First-principles data

HISS gives the (001) surface of La2BiTe (space group I41/amd) (9.7 Å film) (remark: doubtful: it includes the strain energy of another functional's geometry) a surface energy of 0.46 J/m2.
PBEsol predicts that a (100) slab of InNbTa (space group I4mm, tetragonal) (8.7 Å slab) has a surface energy of 2.41 J/m2.
MACE-MPA-0 (machine-learned potential) predicts that a (100) slab of CoTa2 (space group I4/mcm, tetragonal) (9.1 Å slab) has a surface energy of 2.77 J/m2.
HSE06 predicts that the (110) surface of Ba5Zn4Ga (space group P4/mmm) (11.3 Å film) (remark: doubtful: it includes the strain energy of another functional's geometry) has a surface energy of 0.42 J/m2.
r2SCAN predicts that the (100) surface of BaMn2Bi2 (space group I4/mmm) (9.1 Å film) (remark: not the ground state; doubtful: it includes the strain energy of another functional's geometry) has a surface energy of 0.69 J/m2.
HSE06 predicts that a (010) slab of Cd5MgTe6 (space group Cm, monoclinic) (20.6 Å slab) has a surface energy of 0.24 J/m2.
r2SCAN gives the (100) surface of Mg2Zn3S4Se (space group Imm2) (7.8 Å film) a surface energy of 0.53 J/m2.
PET-OMat-S (machine-learned potential) predicts that the (100) surface of LaRhNiP2 (space group P4/nmm) (6.1 Å film) has a surface energy of 1.06 J/m2.
PET-OMat-S (machine-learned potential) gives a (10-10) slab of CoTa (space group P63/mmc, hexagonal) (8.6 Å slab) a surface energy of 2.60 J/m2.
HSE06 gives a (110) slab of MoRuVW (space group F-43m, cubic) (4.3 Å slab) (remark: doubtful: it includes the strain energy of another functional's geometry) a surface energy of 2.87 J/m2.
EAM (force field) gives a (11-20) slab of Ag2Al5Ni (space group R3m, rhombohedral) (5.7 Å slab) (remark: doubtful: the cells may differ in a second way, such as a distortion that only some of them made, so their differences needn't come from the stated change) a surface energy of 1.16 J/m2.
LDA gives a (010) slab of CdCuGaS3 (space group Cm, monoclinic) (5.7 Å slab) (remark: doubtful: it includes the strain energy of another functional's geometry) a surface energy of 0.60 J/m2.
PBEsol gives the (100) surface of Ga2Al3Sb5 (space group I-4m2) (8.7 Å film) a surface energy of 0.60 J/m2.
WC predicts that a (100) slab of BiMg8 (space group I4/mmm, tetragonal) (19.4 Å slab) (remark: doubtful: it includes the strain energy of another functional's geometry) has a surface energy of 0.83 J/m2.
HSE06 gives the (100) surface of W2CoPt (space group I4/mmm) (7.5 Å film) (remark: doubtful: it includes the strain energy of another functional's geometry) a surface energy of 3.33 J/m2.
PBEsol gives a (110) slab of BiC4Y8 (space group C2/m, monoclinic) (10.4 Å slab) a surface energy of 1.32 J/m2.
r2SCAN predicts that the (010) surface of HfGeN2O (space group Cc) (9.3 Å film) (remark: doubtful: the cells may differ in a second way, such as a distortion that only some of them made, so their differences needn't come from the stated change) has a surface energy of 1.54 J/m2.
HSE06 predicts that a (001) slab of NiRuSi (space group Pnma, orthorhombic) (10.4 Å slab) (remark: doubtful: it includes the strain energy of another functional's geometry) has a surface energy of 2.72 J/m2.
r2SCAN predicts that a (10-10) slab of CoIn8 (space group P-62m, hexagonal) (6.7 Å slab) has a surface energy of 0.50 J/m2.
r2SCAN+SOC gives a (110) slab of IrMgTaZn (space group F-43m, cubic) (17.7 Å slab) a surface energy of 1.86 J/m2.
HSE06 gives the (001) surface of YCo2In (space group Pmma) (7.1 Å film) (remark: doubtful: it includes the strain energy of another functional's geometry) a surface energy of 0.90 J/m2.
PBEsol predicts that a (11-20) slab of Ag2AuPt (space group P-6m2, hexagonal) (5.6 Å slab) has a surface energy of 1.48 J/m2.
HSE06 gives a (100) slab of PRuS (space group P21/c, monoclinic) (16.0 Å slab) a surface energy of 1.39 J/m2.
EAM (force field) gives a (100) slab of Co2Ni7Pt2 (space group C2/m, monoclinic) (11.4 Å slab) a surface energy of 2.52 J/m2.
r2SCAN+SOC predicts that the (11-20) surface of Hf2S (space group P63/mmc) (10.0 Å film) (remark: doubtful: it includes the strain energy of another functional's geometry) has a surface energy of 1.96 J/m2.
HSE06 predicts that a (110) slab of PdZn5 (space group Amm2, orthorhombic) (3.5 Å slab) (remark: doubtful: it includes the strain energy of another functional's geometry) has a surface energy of 0.94 J/m2.
PBEsol predicts that the (110) surface of Ir2O2F3 (space group C2/c) (8.7 Å film) has a surface energy of 1.60 J/m2.
PBEsol gives the (0001) surface of Ag2ZrCl6 (space group R-3) (5.8 Å film) a surface energy of 0.02 J/m2.
vdW-DF2 gives a (100) slab of BCo2ScSi (space group I4mm, tetragonal) (7.2 Å slab) (remark: doubtful: it includes the strain energy of another functional's geometry) a surface energy of 2.10 J/m2.
MACE-MPA-0 (machine-learned potential) gives the (110) surface of WFePt2 (space group P4/mmm) (5.8 Å film) a surface energy of 2.32 J/m2.
r2SCAN predicts that a (100) slab of InPd3Sn (space group C2/m, monoclinic) (4.9 Å slab) has a surface energy of 0.90 J/m2.
HISS predicts that a (010) slab of AgIn2Ni (space group Imm2, orthorhombic) (8.6 Å slab) (remark: doubtful: it includes the strain energy of another functional's geometry) has a surface energy of 0.93 J/m2.